Relaxed structures from a DFT study of a free-standing (100) film of 6 cation layers cut from β (C2/m) Ga2O3; indexed on a 12.2 × 3.0 × 5.8 Å cell, 2×1 cell, bare, doped with 2 N for O and 1 O vacancy per 35 Å² cell

They can include metastable forms, forms that only their symmetry keeps from distorting, and reference structures, such as a clean host or a free molecule. Many lattices were held, and may come from another functional. Learned potentials proposed many of the starting structures, and made any amorphous part.

A film (24 Ga, 2 N and 33 O atoms), relaxed in r2SCAN+rVV10:
59
Lattice="6.0842 0 0 0 5.8131 0 0 0 30.2" pbc="T T F"
O 1.518 1.619 7.013
O 4.56 1.619 7.013
O 1.517 4.129 7.03
O 4.56 4.129 7.031
Ga 3.039 2.871 7.283
Ga 6.081 2.871 7.283
Ga 1.518 5.785 7.894
Ga 4.56 5.785 7.894
O 3.039 5.797 8.959
O 6.081 5.797 8.959
O 3.039 2.853 9.179
O 6.081 2.853 9.179
Ga 1.518 2.889 10.203
Ga 4.56 2.889 10.202
Ga 3.04 5.709 10.909
Ga 6.082 5.709 10.909
O 1.518 4.506 11.05
O 4.56 4.506 11.05
O 1.518 1.266 11.106
O 4.56 1.266 11.105
O 3.04 0.107 12.936
O 6.081 0.107 12.936
O 3.04 2.706 12.998
O 6.081 2.706 12.998
Ga 1.519 1.482 13.111
Ga 4.561 1.482 13.109
Ga 3.042 4.315 13.887
Ga 6.08 4.315 13.887
O 1.519 4.349 14.925
O 4.561 4.349 14.933
O 1.519 1.37 15.038
O 4.561 1.37 15.037
Ga 3.042 1.402 16.077
Ga 6.081 1.403 16.077
Ga 1.519 4.236 16.851
Ga 4.561 4.228 16.865
O 0.002 3.011 16.964
O 3.036 3.011 16.964
O 0.004 5.619 17.039
O 3.034 5.619 17.039
O 1.518 4.463 18.841
O 4.56 1.2 18.918
O 4.56 4.433 18.866
O 1.518 1.206 19.078
Ga 3.052 5.81 19.071
Ga 6.068 5.81 19.071
Ga 4.56 2.809 19.794
Ga 1.518 2.911 19.818
O 3.048 2.826 20.823
O 6.073 2.826 20.823
O 0.022 5.646 21.028
O 3.013 5.646 21.028
Ga 1.518 0.641 21.715
Ga 4.56 5.496 22.158
Ga 3.21 2.706 22.815
Ga 5.908 2.705 22.814
O 4.559 1.346 22.929
N 1.517 1.922 23.053
N 4.559 3.97 23.187

A film (24 Ga, 2 N and 33 O atoms), relaxed in r2SCAN+rVV10:
59
Lattice="6.0842 0 0 0 5.8131 0 0 0 30.1" pbc="T T F"
O 1.553 1.661 7.016
O 4.595 1.661 7.016
O 1.553 4.17 7.033
O 4.595 4.17 7.033
Ga 0.033 2.913 7.286
Ga 3.075 2.913 7.286
Ga 1.553 0.013 7.896
Ga 4.595 0.013 7.896
O 0.032 0.024 8.962
O 3.074 0.024 8.961
O 0.03 2.893 9.181
O 3.072 2.893 9.182
Ga 1.551 2.927 10.206
Ga 4.594 2.927 10.205
Ga 0.03 5.748 10.912
Ga 3.072 5.747 10.91
O 1.549 1.303 11.107
O 4.594 1.304 11.108
O 1.551 4.544 11.054
O 4.594 4.544 11.054
O 0.028 0.145 12.942
O 3.071 0.145 12.935
O 0.028 2.74 13.006
O 3.069 2.742 12.99
Ga 1.551 1.516 13.114
Ga 4.589 1.517 13.115
Ga 3.068 4.349 13.879
Ga 0.027 4.351 13.889
O 1.552 4.39 14.926
O 4.586 4.386 14.923
O 1.557 1.409 15.042
O 4.58 1.414 15.043
Ga 3.067 1.438 16.102
Ga 0.027 1.451 16.068
Ga 4.587 4.278 16.848
Ga 1.551 4.293 16.851
O 0.031 3.059 16.954
O 3.066 3.053 16.982
O 0.015 5.662 17.021
O 3.075 5.654 17.064
O 1.515 4.48 18.849
O 4.617 4.491 18.836
O 1.531 1.225 18.899
Ga 0.02 0.042 19.047
O 4.601 1.272 19.013
Ga 3.069 0.025 19.149
Ga 1.503 2.85 19.701
Ga 4.557 2.939 19.803
O 2.995 2.782 20.78
O 0.029 2.936 20.816
N 3.143 5.533 21.072
O 0.013 5.779 21.056
Ga 4.533 0.605 21.8
Ga 1.588 5.657 22.031
Ga 0.143 2.728 22.713
Ga 2.888 2.759 22.677
O 1.518 1.461 22.997
N 4.558 2.013 23.084
O 1.49 4.036 23.053

A film (24 Ga, 2 N and 33 O atoms), relaxed in r2SCAN+rVV10:
59
Lattice="6.0842 0 0 0 5.8131 0 0 0 30.3" pbc="T T F"
O 1.48 1.653 7.025
O 4.522 1.653 7.026
O 1.48 4.165 7.044
O 4.522 4.164 7.045
Ga 3.001 2.906 7.293
Ga 6.043 2.906 7.293
Ga 1.479 0.007 7.911
Ga 4.522 0.007 7.911
O 3.001 0.019 8.977
O 6.044 0.019 8.977
O 3.002 2.884 9.189
O 6.045 2.884 9.189
Ga 1.481 2.92 10.21
Ga 4.524 2.918 10.209
Ga 3.006 5.731 10.931
Ga 6.045 5.73 10.931
O 1.486 1.3 11.122
O 4.528 1.3 11.121
O 1.484 4.536 11.06
O 4.526 4.534 11.056
O 3.016 0.136 12.957
O 6.046 0.136 12.957
O 3.014 2.757 13.022
O 6.053 2.757 13.021
Ga 1.49 1.529 13.105
Ga 4.532 1.529 13.112
Ga 3.014 4.356 13.942
Ga 6.06 4.356 13.942
O 1.496 1.398 15.013
O 4.538 1.426 15.038
O 1.495 4.389 14.988
O 4.537 4.376 15
Ga 3.008 1.442 16.051
Ga 6.069 1.441 16.051
Ga 4.543 4.176 16.934
O 0.028 3.015 17
O 2.972 3.016 17
Ga 1.501 4.303 16.956
O 3.008 5.703 17.061
O 6.079 5.701 17.062
N 4.547 4.365 18.915
N 1.506 4.793 19.039
O 4.549 1.184 19.086
Ga 3.179 5.664 19.081
Ga 5.917 5.663 19.083
Ga 4.552 2.817 19.871
Ga 1.511 3.683 20.511
O 0.011 2.721 20.967
O 3.01 2.72 20.967
O 0 5.716 21.222
O 3.022 5.714 21.222
Ga 4.554 5.698 22.249
Ga 1.512 0.084 22.272
O 1.511 4.079 22.846
Ga 3.076 2.789 22.862
Ga 6.033 2.789 22.862
O 4.554 1.525 23.167
O 4.554 4.05 23.165
O 1.512 1.626 23.275

A film (24 Ga, 2 N and 33 O atoms), relaxed in r2SCAN+rVV10:
59
Lattice="6.0842 0 0 0 5.8131 0 0 0 30.3" pbc="T T F"
O 1.516 1.605 7.012
O 4.558 1.605 7.012
O 1.516 4.115 7.029
O 4.558 4.115 7.03
Ga 3.036 2.858 7.281
Ga 6.079 2.858 7.281
Ga 1.516 5.771 7.895
Ga 4.558 5.771 7.895
O 3.037 5.783 8.96
O 6.079 5.783 8.96
O 3.035 2.839 9.177
O 6.08 2.839 9.177
Ga 1.515 2.873 10.202
Ga 4.557 2.876 10.197
Ga 3.036 5.691 10.912
Ga 6.079 5.691 10.913
O 4.558 4.492 11.049
O 1.515 1.25 11.106
O 4.558 1.254 11.105
O 1.515 4.49 11.051
O 3.038 0.095 12.943
O 6.078 0.095 12.943
O 0 2.699 12.996
O 3.033 2.699 12.996
Ga 1.516 1.471 13.109
Ga 4.558 1.481 13.099
Ga 0.006 4.303 13.902
Ga 3.025 4.303 13.901
O 4.558 4.317 14.931
O 1.517 1.364 15.039
O 4.558 1.394 15.026
O 1.516 4.329 14.958
Ga 3.045 1.405 16.065
Ga 6.072 1.405 16.064
Ga 4.559 4.174 16.846
Ga 1.517 4.262 16.934
O 0.024 2.997 17.001
O 3.009 2.997 17.001
O 3.061 5.601 16.993
O 6.057 5.602 16.993
O 4.56 4.35 18.932
N 4.56 1.198 18.974
N 1.518 4.85 18.995
Ga 3.178 5.774 19.046
Ga 5.942 5.774 19.046
Ga 4.56 2.748 19.887
Ga 1.518 3.819 20.536
O 0.021 2.844 20.978
O 3.015 2.843 20.978
O 0.04 5.711 21.247
O 2.997 5.711 21.246
Ga 4.561 5.731 22.236
Ga 1.519 0.116 22.347
Ga 3.081 2.854 22.878
Ga 6.041 2.853 22.879
O 1.519 4.129 22.95
O 4.561 1.574 23.128
O 4.561 4.104 23.196
O 1.519 1.682 23.288

A film (24 Ga, 2 N and 33 O atoms), relaxed in r2SCAN+rVV10:
59
Lattice="6.0842 0 0 0 5.8131 0 0 0 30.2" pbc="T T F"
O 1.566 3.227 7.034
O 4.6 3.219 7.026
O 1.567 5.74 7.031
O 4.6 5.745 7.012
Ga 0.034 4.485 7.265
Ga 3.09 4.484 7.274
Ga 1.574 1.577 7.916
Ga 4.598 1.572 7.923
O 0.048 1.566 8.971
O 3.083 1.566 9.01
O 0.014 4.494 9.15
O 3.095 4.49 9.172
Ga 1.546 4.519 10.121
Ga 4.604 4.465 10.227
Ga 6.079 1.552 10.926
Ga 3.154 1.547 11.001
O 1.524 2.908 11.043
O 1.533 0.265 11.115
O 4.632 0.255 11.118
O 4.633 2.852 11.086
O 0.175 1.6 13.018
N 2.899 1.619 13.019
Ga 1.647 3.076 12.97
O 2.962 4.498 13.141
Ga 1.644 0.147 13.223
O 0.351 4.469 13.214
Ga 4.569 1.62 13.871
Ga 4.676 4.508 13.862
N 4.658 0.15 15.115
O 4.698 3.073 15.056
O 1.603 0.143 15.222
Ga 0.086 0.174 16.21
Ga 3.132 0.168 16.198
Ga 4.66 3.022 16.943
O 0.123 1.804 17.132
O 3.107 1.807 17.108
Ga 1.615 2.987 17.248
O 0.136 4.373 17.227
O 3.093 4.372 17.219
O 4.655 3.24 19.036
O 4.656 0.01 19.104
O 1.618 3.218 19.156
O 1.616 5.798 19.157
Ga 0.078 4.612 19.261
Ga 3.152 4.611 19.261
Ga 1.615 1.578 20.047
Ga 4.657 1.631 19.953
O 0.07 1.637 21.018
O 3.16 1.637 21.019
O 0.083 4.515 21.22
O 3.147 4.515 21.221
Ga 1.615 4.519 22.273
Ga 4.657 4.524 22.3
Ga 0.087 1.62 22.914
Ga 3.142 1.62 22.915
O 1.615 0.363 23.142
O 4.657 0.361 23.18
O 1.615 2.873 23.162
O 4.657 2.878 23.188

A film (24 Ga, 2 N and 33 O atoms), relaxed in r2SCAN+rVV10:
59
Lattice="6.0842 0 0 0 5.8131 0 0 0 30.1" pbc="T T F"
O 1.494 1.662 6.992
O 4.536 1.661 6.993
O 1.495 4.172 7.01
O 4.535 4.172 7.01
Ga 3.015 2.915 7.259
Ga 6.057 2.915 7.261
Ga 1.495 0.015 7.874
Ga 4.533 0.014 7.877
O 3.013 0.024 8.944
O 6.058 0.021 8.937
O 3.018 2.891 9.156
O 6.058 2.896 9.157
Ga 1.498 2.93 10.175
Ga 4.537 2.922 10.182
Ga 3.015 5.746 10.901
Ga 6.052 5.735 10.886
O 1.492 4.543 11.036
O 4.532 4.54 11.027
O 1.488 1.303 11.08
O 4.548 1.295 11.076
O 3.039 0.119 12.948
O 6.056 0.173 12.923
O 3.02 2.696 12.884
O 6.035 2.79 13.014
Ga 4.543 1.503 13.088
Ga 1.447 1.554 13.061
Ga 3.09 4.223 13.849
Ga 0.117 4.401 13.946
O 4.613 4.363 14.935
O 1.408 1.642 15.046
N 1.666 4.617 15.001
O 4.367 1.392 15.051
Ga 2.765 0.5 15.549
Ga 5.924 1.527 16.058
Ga 1.402 4.378 16.921
Ga 4.659 4.465 16.913
O 5.996 3.107 17.003
O 6.073 5.778 17.106
N 3.043 5.403 17.175
O 1.434 4.416 18.973
O 4.621 4.458 19.012
Ga 3.048 0.032 19.108
O 1.518 1.245 19.052
O 4.565 1.265 19.057
Ga 6.079 0.052 19.229
Ga 1.502 2.844 19.948
Ga 4.574 2.865 19.946
O 3.037 2.894 20.945
O 6.081 2.853 20.98
O 3.036 5.749 21.11
O 0 5.75 21.162
Ga 1.532 5.757 22.211
Ga 4.546 5.758 22.203
Ga 3.039 2.857 22.844
Ga 6.081 2.854 22.862
O 1.526 1.595 23.093
O 4.553 1.594 23.09
O 1.522 4.113 23.108
O 4.557 4.114 23.102

A film (24 Ga, 2 N and 33 O atoms), relaxed in r2SCAN+rVV10:
59
Lattice="6.0842 0 0 0 5.8131 0 0 0 30.1" pbc="T T F"
O 1.474 1.677 6.998
O 4.528 1.677 6.998
O 1.48 4.202 7.012
O 4.522 4.202 7.011
Ga 3.001 2.935 7.238
Ga 6.043 2.941 7.243
Ga 1.479 0.036 7.908
Ga 4.523 0.036 7.908
O 3.001 0.05 8.974
O 6.043 0.037 8.992
O 3.002 2.898 9.119
O 6.044 2.939 9.135
Ga 1.486 2.941 10.136
Ga 4.518 2.94 10.136
O 1.532 4.525 11.046
O 4.472 4.525 11.046
Ga 6.043 5.677 10.958
Ga 3.001 5.804 10.954
O 1.48 1.374 11.108
O 4.525 1.373 11.108
N 6.045 0.012 12.961
N 3.002 0.431 13.022
Ga 1.325 1.307 13.143
Ga 4.68 1.307 13.143
O 6.044 2.67 13.172
Ga 6.045 4.305 13.977
Ga 3.003 5.041 14.395
O 1.51 4.263 15.085
O 4.496 4.264 15.085
O 1.507 1.38 15.205
O 4.498 1.38 15.205
Ga 6.045 1.437 16.206
Ga 3.002 1.53 16.277
Ga 1.465 4.271 17.029
Ga 4.54 4.271 17.029
O 6.045 3.034 17.138
O 3.002 5.659 17.144
O 3.002 3.077 17.227
O 6.044 5.64 17.176
O 1.477 4.509 19.025
O 4.526 4.509 19.024
O 1.483 1.258 19.064
O 4.519 1.258 19.064
Ga 3.001 0.053 19.209
Ga 6.043 0.063 19.212
Ga 1.482 2.876 19.912
Ga 4.52 2.876 19.912
O 3.001 2.913 20.937
O 6.043 2.909 20.933
O 3 5.785 21.16
O 6.042 5.787 21.161
Ga 1.479 5.796 22.224
Ga 4.521 5.796 22.224
Ga 3 2.897 22.832
Ga 6.042 2.896 22.83
O 1.479 1.64 23.086
O 4.521 1.64 23.086
O 1.479 4.148 23.102
O 4.521 4.148 23.102

A film (24 Ga, 2 N and 33 O atoms), relaxed in r2SCAN+rVV10:
59
Lattice="6.0842 0 0 0 5.8131 0 0 0 30" pbc="T T F"
O 1.528 1.696 6.988
O 4.568 1.697 6.99
O 1.533 4.213 6.996
O 4.564 4.213 7
Ga 0.006 2.956 7.236
Ga 3.047 2.952 7.248
Ga 1.539 0.05 7.879
Ga 4.557 0.051 7.882
O 0.008 0.053 8.931
O 3.047 0.057 8.968
O 3.047 2.922 9.144
O 0.008 2.963 9.123
Ga 4.579 2.96 10.148
Ga 1.518 2.96 10.152
Ga 0.006 5.752 10.863
Ga 3.047 0.001 10.964
O 1.482 1.365 11.089
O 4.619 1.354 11.066
O 1.539 4.558 11.051
O 4.555 4.554 11.052
O 0.008 0.033 12.947
N 3.056 0.444 12.955
O 6.063 2.658 13.028
Ga 1.406 1.377 13.191
Ga 4.693 1.358 13.161
Ga 0.098 4.251 13.996
Ga 3.047 4.937 14.274
N 1.64 4.081 14.955
O 4.621 4.341 14.982
O 1.514 1.284 15.137
O 4.57 1.425 15.11
Ga 6.081 1.417 16.202
Ga 3.043 1.499 16.188
Ga 1.56 4.228 16.876
Ga 4.613 4.257 16.954
O 0.016 3.007 17.099
O 0.022 5.61 17.098
O 3.106 5.648 17.059
O 3.112 3.026 17.158
O 1.567 4.479 18.901
O 4.604 4.482 18.946
O 1.565 1.228 18.958
O 4.612 1.221 18.984
Ga 0.049 0.019 19.131
Ga 3.085 0.027 19.117
Ga 4.606 2.843 19.82
Ga 1.568 2.852 19.799
O 0.052 2.881 20.834
O 3.081 2.879 20.837
O 0.051 5.752 21.072
O 3.083 5.753 21.067
Ga 1.569 5.762 22.14
Ga 4.608 5.761 22.127
Ga 0.048 2.861 22.731
Ga 3.087 2.86 22.734
O 1.567 1.605 22.998
O 4.609 1.605 22.986
O 1.568 4.112 23.012
O 4.609 4.112 23.002
